Calculations on the (110) surface plane of NbW₂Mo (F4̄3m) (d_slab = 9.0 Å) with TASK (remark: doubtful) yield a density of states within about 0.2 eV of the Fermi level of 0.568 states/eV per atom.